Computed values

Crystal & Symmetry & Case & Method & Result \\
\hline
Al3PAs2(11-20) surface & P3m1, No. 156 & 5.9-Å-thick slab & vdW-DF-cx & IP 5.30 eV \\
SnGeS2 & - & sheet & LDA & IP 4.98 eV \\
CoFe(1 1 0) surface & Pm-3m, No. 221 & 4.0-Å-thick slab & r2SCAN & average DOS within approximately ±0.2 eV of the Fermi level 0.633 states/eV per atom; spin polarization around the Fermi energy -61.84 %; maximum atom-resolved spin moment 3.010 μB \\
Al2NP & P3m1 & (11-20) surface, 3.5 Å film & HSE06 & IP 6.35 eV \\